{"compound": "rhombohedral lithium metaniobate", "space_group": "No. 161", "system": "As_Nb center", "method": "HSE", "transition level ε(4+/0) measured from the VBM [eV]": 1.34, "transition level ε(4+/0) measured down from the CBM [eV]": 3.79, "transition level ε(0/2-) measured from the VBM [eV]": 3.70, "transition level ε(0/2-) measured down from the CBM [eV]": 1.42}
{"compound": "BaMg(CO3)2", "space_group": "R-3c", "system": "interstitial O, in the growth that favours it most", "method": "r²SCAN with HSE06 band edges", "remark": "further charges may be stable", "E_form at the VBM (q = 0) [eV]": 2.91, "E_form at the VBM (q = -1) [eV]": 5.43, "E_form at the VBM (q = -2) [eV]": 8.04}
{"compound": "LiNbO3-type ZnTiO3", "space_group": "R3c", "system": "interstitial Zn", "method": "r²SCAN with HSE06 band edges", "remark": "further charges may be stable", "zero-phonon line energy E_ZPL for capture of a hole by the defect with charge +1 [eV]": 3.76, "structural relaxation energy after a defect of charge +1 captures a hole [eV]": 0.68, "average vibrational quantum for hole capture by a center of charge +1 [meV]": 82, "HR factor S, lower limit (h⁺ capture, charge state +1)": 8.3, "classical hole capture barrier from the configuration coordinate diagram (initial charge +1) [eV]": 3.46, "vertical emission energy for radiative hole capture by the +1 state [eV]": 3.08}
{"compound": "CaLa2Se4", "space_group": "I-42d", "system": "(101) surface, ending in half a plane of La over Se and Ca", "method": "r²SCAN+rVV10", "average surface formation energy [J/m2]": 0.91, "empty surface state depth below E_C [eV]": 0.26, "mean surface stress (f_xx + f_yy)/2 (tension positive) [N/m]": -0.1}
{"compound": "hafnium zirconate", "space_group": "No. 4", "system": "As_O center, site 2a at 0.43 0.14 0.37", "method": "HSE", "remark": "further charges may be stable", "emission FWHM at 300 K for hole capture in charge state -1 [eV]": 0.58}
{"compound": "AuGaI3Br", "space_group": "No. 1", "method": "r²SCAN+rVV10", "atomic volume [Å3/atom]": 37.2}
{"compound": "Tm6FeSb2 (10-10)", "space_group": "No. 189", "system": "top layer Tm, then Sb", "method": "r²SCAN+rVV10", "work function [eV]": 3.24}
{"compound": "beta-trisilicon tetranitride", "system": "(C_Si + Mg_Si) complex", "method": "r²SCAN", "lowest energy found at a separation of 3.89 Å relative to the nearest-neighbor pair (charge state -2) [eV]": 0.64}
{"compound": "GaAlTe3 (010)", "space_group": "No. 9", "system": "top layer AlTe2, then Te", "method": "r²SCAN+rVV10", "surface formation energy [J/m2]": 0.47}
{"compound": "zinc-blende cadmium(II) telluride", "system": "interstitial magnesium diffusion, +2 charge state", "method": "r²SCAN", "E_mig for 3D diffusion [eV]": 0.60}
{"compound": "Ca3SiO", "space_group": "No. 74", "system": "H_i center", "method": "r²SCAN with HSE06 band edges", "remark": "further charges may be stable", "transition level ε(+/-) measured from the VBM [eV]": 0.56, "transition level ε(+/-) measured down from the CBM [eV]": 0.03}
{"compound": "Fe3Ga2", "space_group": "R-3m", "system": "(0001) surface, ending in half a plane of Fe over Ga", "method": "r²SCAN", "perpendicular relaxation of the outermost iron atoms away from the slab's central plane [angstrom]": -0.51}
{"compound": "stannite copper manganese tin selenide (110)", "space_group": "No. 121", "system": "top layer MnSnSe2, then Cu2Se2", "method": "r²SCAN", "work function [eV]": 5.25}
{"compound": "Li2DyZrF8", "space_group": "No. 82", "method": "r²SCAN", "atomic volume [Å3/atom]": 11.6}
{"compound": "Zn4P6N12S", "space_group": "I-43m", "system": "N on S's site", "method": "r²SCAN with HSE06 band edges", "transition level ε(0/-) measured from the VBM [eV]": 1.34, "transition level ε(0/-) measured down from the CBM [eV]": 4.48}
{"compound": "Al4C2SeS", "space_group": "No. 82", "system": "Ho_Al center, in the growth that favours it most", "method": "r²SCAN with HSE06 band edges", "E_form at the VBM (q = +2) [eV]": 1.99, "E_form at the VBM (q = +1) [eV]": 2.17, "E_form at the VBM (q = 0) [eV]": 3.01}